According to transition-state theory with Eckart tunneling on r2SCAN-D4//ωB97X-D3(BJ), the gas-phase protolysis NbCp(CO)4 + HCOOH → Nb(HCOO)(CO)4 + CpH (remark: the same calculation in ωB97M-V missed its lab check on rates) has a log10 k at 100 °C (high-pressure limit, k in cm³ molecule⁻¹ s⁻¹) of -31.8, a log10 k at 200 °C (high-pressure limit, k in cm³ molecule⁻¹ s⁻¹) of -28.4, a log10 k at 300 °C (high-pressure limit, k in cm³ molecule⁻¹ s⁻¹) of -26.1 and a log10 k at 400 °C (high-pressure limit, k in cm³ molecule⁻¹ s⁻¹) of -24.4.
At the transition-state theory with Eckart tunneling on PBE0-D3(BJ)//ωB97X-D3(BJ) level, the gas-phase oxygen atom transfer reaction RhCl(PF3)2 + N2O → RhOCl(PF3)2 + N2 (remark: the same calculation in ωB97M-V missed its lab check on rates; spin-contaminated; a lower saddle may exist; needs a change of spin, so may be far slower; a far lower saddle may exist) shows a singlet-channel log₁₀[k∞(100 °C)/(cm³ molecule⁻¹ s⁻¹)] of -33.5, a singlet-channel log₁₀[k∞(200 °C)/(cm³ molecule⁻¹ s⁻¹)] of -29.1, a singlet-channel log₁₀[k∞(300 °C)/(cm³ molecule⁻¹ s⁻¹)] of -26.2 and a singlet-channel log₁₀[k∞(400 °C)/(cm³ molecule⁻¹ s⁻¹)] of -24.1.
At the transition-state theory with Eckart tunneling on PBE0-D3(BJ)//ωB97X-D3(BJ) (ωB97X-V for some structures) level, the gas-phase reaction WH(O)F3 + H2 → WH2(O)F2 + HF (remark: the same calculation in ωB97M-V missed its lab check on rates) shows a log10 k at 100 °C (high-pressure limit, k in cm³ molecule⁻¹ s⁻¹) of -32.1, a log10 k at 200 °C (high-pressure limit, k in cm³ molecule⁻¹ s⁻¹) of -27.9, a log10 k at 300 °C (high-pressure limit, k in cm³ molecule⁻¹ s⁻¹) of -25.1 and a log10 k at 400 °C (high-pressure limit, k in cm³ molecule⁻¹ s⁻¹) of -23.2.
At the transition-state theory with Eckart tunneling on PBE0-D3(BJ)//ωB97X-D3(BJ) level, the gas-phase protolysis SiH(N(CH3)2)3 + PH3 → CH3N(CH3)Si(N(CH3)2)(PH2)N(CH3)CH3 + H2 (remark: the same calculation in ωB97M-V missed its lab check on rates) shows a log10 k at 100 °C (high-pressure limit, k in cm³ molecule⁻¹ s⁻¹) of -45.3, a log10 k at 200 °C (high-pressure limit, k in cm³ molecule⁻¹ s⁻¹) of -38.7, a log10 k at 300 °C (high-pressure limit, k in cm³ molecule⁻¹ s⁻¹) of -34.4 and a log10 k at 400 °C (high-pressure limit, k in cm³ molecule⁻¹ s⁻¹) of -31.3.